{"formula": "Ga4Al2N3P3", "sg": "No. 8", "xc": "DFT (PBE)", "DOS within ~0.4 eV of E_F [states/eV per atom]": 0.025}
{"formula": "Hf3Zr4N7", "sg": "No. 12", "case": "(100) biaxial strain, ε = +1%", "xc": "DFT (PBE)", "DOS within ~0.4 eV of E_F [states/eV per atom]": 0.330, "strain energy E_s [meV per atom]": 3.224, "half-trace of the in-plane stress tensor (compression negative) [GPa]": 4.437}
{"formula": "Co4GeSi", "sg": "Pmn21", "xc": "AM05", "DOS within ~0.4 eV of E_F [states/eV per atom]": 1.040, "electron spin polarization in an energy window around E_F [%]": -10.09, "maximum site-projected spin moment [μ_B]": 0.359}
{"formula": "TaSiC2", "sg": "No. 6", "xc": "PBE+SOC", "DOS within ~0.4 eV of E_F [states/eV per atom]": 0.278}
{"formula": "In2GaPSb2", "sg": "No. 12", "xc": "DFT (PBE)", "DOS within ~0.4 eV of E_F [states/eV per atom]": 0.350}
{"formula": "CoNi2B3", "sg": "No. 12", "case": "6 GPa", "xc": "WC", "DOS within ~0.4 eV of E_F [states/eV per atom]": 0.362}
{"formula": "Ni3Al7", "sg": "Im-3m", "case": "on the lattice of Pt3Al7", "xc": "DFT-LDA", "remark": "doubtful", "DOS within ~0.4 eV of E_F [states/eV per atom]": 0.289}
{"formula": "Mn2NiPd", "sg": "No. 123", "xc": "LDA (VWN)", "DOS within ~0.4 eV of E_F [states/eV per atom]": 0.767, "maximum site-projected spin moment [μ_B]": 3.335}
{"formula": "CdFeTe2", "sg": "No. 115", "case": "(001) biaxial strain, ε = +3%", "xc": "DFT (PBEsol)", "remark": "doubtful", "DOS within ~0.4 eV of E_F [states/eV per atom]": 0.733}
{"formula": "Fe13Co3", "sg": "No. 123", "xc": "r2SCAN meta-GGA", "DOS within ~0.4 eV of E_F [states/eV per atom]": 0.496, "electron spin polarization in an energy window around E_F [%]": -46.83, "maximum site-projected spin moment [μ_B]": 2.775}
{"formula": "Hf2Ti2AlN3", "sg": "No. 164", "xc": "PW91", "DOS within ~0.4 eV of E_F [states/eV per atom]": 0.297}
{"formula": "Ti5SnN6", "sg": "No. 12", "case": "(001)-plane biaxial strain: +4.5%, cell clamped out of plane", "xc": "DFT (PBE)", "DOS within ~0.4 eV of E_F [states/eV per atom]": 0.550, "strain energy E_s [meV per atom]": 65.69, "half-trace of the in-plane stress tensor (compression negative) [GPa]": 20.47}